First-principles data

compound, symmetry, system, method, remark, result
Al3FeLa3Si2, P-62m, "(10-10)-oriented surface, slab thickness = 18.3 Å", vdW-DF3-opt1, -, computed band gap 0.00 eV
CoWZrSi2, I-4m2, "neutral silicon-on-tungsten antisite defect, simulation box of 25 atoms", optB88-vdW, -, DOS within ~0.4 eV of E_F 0.811 states/eV per atom; electron spin polarization in an energy window around E_F -8.54 %; net spin magnetic moment per cell 3.045 μ_B; maximum local spin moment 1.404 μ_B
MnAsSe4, -, "neutral manganese vacancy in a sheet, simulation box of 36 atoms", r2SCAN+rVV10, -, WF 5.75 eV
Hf4ZrS4Se6, -, "Sb substituting for Se (site 4 of 6) in a sheet, 16.7% Sb", DFT-HSE06, doubtful, net spin magnetic moment per cell 0.000 μ_B; maximum local spin moment 0.000 μ_B
Ni4GeSi, Pmn21, -, DFT-HSE06, -, computed band gap 0.00 eV
Ga2Al2InAu3Ca2, I212121, -, vdW-DF2, doubtful: it includes the strain energy of another functional's geometry, E_f -0.46 eV atom⁻¹
GaIrS, Pmn21, "neutral gallium vacancy, simulation box of 24 atoms", rev-vdW-DF2, -, computed highest occupied to lowest unoccupied eigenvalue gap 0.000 eV
Ba3W2O9, R-3c, "Rb substituting for Ba, 1 in 6", DFT-HSE06, -, lattice parameter along the a axis 10.26 Å; unit-cell edge length c 14.47 Å; average distance from the impurity site to the 12 nearest atoms 3.109 Å; change in average atomic volume 4.760 %
Cu2Au4Sr3, C2/m, "(001)-oriented surface, slab thickness = 8.4 Å", DFT-r2SCAN, -, surface energy γ 0.63 J/m^2
AlRh4, I4/m, "(110)-oriented surface, slab thickness = 16.9 Å", HISS, doubtful: it includes the strain energy of another functional's geometry, surface energy γ 2.53 J/m^2
FeRuMgP2, I-4m2, "neutral ruthenium vacancy, simulation box of 25 atoms", DFT-HSE06, -, DOS within ~0.4 eV of E_F 0.335 states/eV per atom
SnTi3, Pm-3m, "arsenic substitutional on tin, substituted fraction x = 1/8", DFT-r2SCAN, -, lattice parameter along the a axis 4.133 Å; average distance from the impurity site to the 12 nearest atoms 2.837 Å; change in average atomic volume -1.534 %